{"compound": "cobalt dichloride", "system": "two-dimensional crystal, uniaxially strained in-plane by +0.5%, normal to a shortest lattice vector", "method": "PBE+U", "ionization energy [eV]": 7.42}
{"compound": "O3Tl4", "system": "two-dimensional crystal, in-plane strain: +1%, biaxial", "method": "HSE06@PBE", "ionization energy [eV]": 5.13}
{"compound": "GeSc2Se2Te2", "system": "two-dimensional crystal", "method": "PBE", "remark": "doubtful", "ionization energy [eV]": 4.83}
{"compound": "Sb4S3Te3", "system": "sheet", "method": "PBE", "remark": "doubtful", "ionization energy [eV]": 5.91}